Calculated properties

* methylated amorphous SiO2 (a model of SiOCH), with 2.8 Si-CH3 and 1.4 OH per nm², reaction O-H* + Ru(EtCp)2 → O-Ru(EtCp)* + EtCpH (Ru(EtCp)2 = bis(ethylcyclopentadienyl)ruthenium) at a full inhibitor layer of butylphosphonic acid (bound by BuPO3H2 + OH* → PC4H10O3* + H2O; 0.7 per nm²), 1.45 nm² cell: ωB97M-V//r2SCAN+rVV10 (remark: not checked against measurements; one patch of a glass that a learned potential made; the slab may have a lower form) ΔE‡ relative to the separated reactants 2.01 eV, reaction barrier from the adsorbed state 2.98 eV, change in transition-state energy on inhibition, inhibited minus uninhibited, most favourable site on each surface 0.57 eV, reaction energy with the products still adsorbed, referenced to the separated reactants 1.11 eV, overall reaction energy, separated reactants to separated products 2.44 eV
* clean ruthenium (0001) surface, reaction Ru(tmm)(CO)3 → Ru(tmm)(CO)3* (between the inhibitors; Ru(tmm)(CO)3 = tricarbonyl(trimethylenemethane)ruthenium) at a full inhibitor layer of ethanol (bound by EtOH → C2H5O* + ½ H2; 5.7 per nm²), less one molecule per cell,, 1.57 nm² supercell: r2SCAN+rVV10 (remark: not checked against measurements; the inhibitors move aside, over an unknown barrier; the top may be a constrained point on the way into the layer) ΔE‡ relative to the separated reactants 0.12 eV, reaction barrier from the adsorbed state 0.54 eV
* a-Al$_{2}$O$_{3}$ with a surface OH coverage of 7.2 per nm², reaction MoCl5 → MoCl4* + Cl* at a full inhibitor layer of 1,3-diisopropylimidazol-2-ylidene (bound by IiPr → IiPr*; 0.9 per nm²), 1.11 nm² supercell: rev-vdW-DF2//r2SCAN+rVV10 (remark: not checked against measurements; from a constrained structure, not a true saddle; one patch of a glass that a learned potential made; the slab has a lower form) ΔE‡ relative to the separated reactants -0.82 eV, reaction barrier from the adsorbed state 1.06 eV, change in transition-state energy on inhibition, inhibited minus uninhibited, most favourable site on each surface 0.60 eV
* clean copper (111) surface, reaction Ta(NMe2)5 → C10H29N5Ta* + H* (by C-H scission; Ta(NMe2)5 = pentakis(dimethylamido)tantalum) at a full inhibitor layer of acetic acid (bound by AcOH → C2H3O2* + ½ H2; 6.7 per nm²), 1.48 nm² supercell: rev-vdW-DF2//r2SCAN+rVV10 (remark: not checked against measurements; a higher saddle may lie on the way; the inhibitors move aside, over an unknown barrier) ΔE‡ relative to the separated reactants 2.52 eV, reaction barrier from the adsorbed state 3.02 eV, change in transition-state energy on inhibition, inhibited minus uninhibited, most favourable site on each surface 2.86 eV
* bare W(110), reaction HfCp(NMe2)3 → C11H22HfN3* + H* (by C-H scission; HfCp(NMe2)3 = (cyclopentadienyl)tris(dimethylamido)hafnium) at a full inhibitor layer of butylamine (bound by BuNH2 → C4H10N* + ½ H2; 6.1 per nm²), 1.48 nm² cell: r2SCAN+rVV10 (remark: not checked against measurements; from a constrained structure, not a true saddle; the inhibitors move aside, over an unknown barrier) ΔE‡ relative to the separated reactants 7.13 eV, reaction barrier from the adsorbed state 7.75 eV, change in transition-state energy on inhibition, inhibited minus uninhibited, most favourable site on each surface 10.34 eV
* amorphous Si3N4 with 4.3 NH2 and 4.3 NH per nm², reaction N-H* + Ru(acac)3 → N-Ru(acac)2* + Hacac (Ru(acac)3 = tris(acetylacetonato)ruthenium) at a full inhibitor layer of acetic acid (bound by AcOH + NH2* → C2H3O2* + NH3; 4.3 per nm²), 1.16 nm² cell: r2SCAN+rVV10 (remark: not checked against measurements; from a constrained structure, not a true saddle; its edge-sharing tetrahedra may be unusually reactive; one patch of a glass that a learned potential made; the slab has a lower form) ΔE‡ relative to the separated reactants 2.83 eV, change in transition-state energy on inhibition, inhibited minus uninhibited, most favourable site on each surface 2.38 eV
* a-HfO$_{2}$ with a surface OH coverage of 6.7 per nm², reaction MoCl5 → MoCl4* + Cl* at a full inhibitor layer of bis(dimethylamino)dimethylsilane (bound by SiMe2(NMe2)2 + H* → SiC4H12N* + C2H7N; 1.7 per nm²), 1.19 nm² supercell: HSE06-D3(BJ)//r2SCAN+rVV10 (remark: not checked against measurements; a higher saddle may lie on the way; an unconfirmed saddle; one patch of a glass that a learned potential made) ΔE‡ relative to the separated reactants -0.57 eV, change in transition-state energy on inhibition, inhibited minus uninhibited, most favourable site on each surface 2.33 eV
* clean molybdenum (110) surface, reaction Hf(NMe2)4 → C8H23HfN4* + H* (by C-H scission; Hf(NMe2)4 = tetrakis(dimethylamido)hafnium) at a full inhibitor layer of 3-hexyne (bound by hexyne → C6H9* + ½ H2; 3.3 per nm²), 1.54 nm² supercell: r2SCAN+rVV10 (remark: not checked against measurements) ΔE‡ relative to the separated reactants 1.51 eV, reaction barrier from the adsorbed state 2.28 eV, change in transition-state energy on inhibition, inhibited minus uninhibited, most favourable site on each surface 4.76 eV